Computed values

compound & space group & theory & remark & result \\
\hline
CaZrTeO6 & P312, #149 & DFT-r2SCAN & - & density 4.78 g/cm³; energy above competing phases 43 meV/atom; cohesive energy 5.52 eV/atom \\
Pb2TiS4 & Pbam, #55 & r2SCAN+rVV10 & - & bulk modulus 31 GPa \\
LiInTe(103) slab & P4/nmm, #129 & r2SCAN+rVV10 & perhaps lowered by a distortion & surface energy 0.27 J/m² \\
scheelite erbium vanadate & - & DFT-HSE06 & 4f levels left out & computed least direct gap 4.27 eV; computed band gap with spin-orbit coupling 4.26 eV \\